Computed values

Calculations on KBaSb (F-43m) with DFT-HSE06 yield a calculated minimum direct energy gap of 1.94 eV and a calculated Eg^SOC of 1.69 eV.